HgSiSe in P3m1, no. 156 by HSE06 hybrid DFT → density of electronic states g(E) within roughly 0.2 eV on either side of the Fermi level 0.235 states/eV per atom, mean Fermi speed 9.483 10⁵ m/s